DFT results

Q: What does r2SCAN + T-matrix and Boltzmann transport give for Er on Si's site in zinc-blende GeSi [F-43m] (ordered model, charge +1, Er relaxed off the site, no free-carrier scattering) (remark: this method missed its lab check on dopants that give free carriers; rough, as it's largely extrapolated to long waves; rough, as its electronic state depends on the k-points; the real, disordered material conducts heat much less well; sensitive to a small gap between the defect's levels)?
A: The phononic thermal conductivity at 300 K with 1 × 10²¹ defects per cubic centimetre is 8.01 W m-1 K-1.

Q: What does r2SCAN + T-matrix and Boltzmann transport give for a substitutional Cr impurity at the Be site (Cr(Be)) in wurtzite BeO [#186] (q = -1, S = 5/2, n_def = 1×10²⁰ cm⁻³, without phonon–carrier scattering, orientational average) (remark: this method missed its lab check on dopants that give free carriers; the defect's scattering is probably a little low; leaves out scattering by the defect's spin or reorientation)?
A: The κ_ph at 300 K for a 20 nm phonon-boundary scattering length is 41.1 W m-1 K-1, the κ_ph at 300 K for a 100 nm phonon-boundary scattering length is 82.4 W m-1 K-1 and the κ_ph at 300 K for a 1000 nm phonon-boundary scattering length is 120 W m-1 K-1.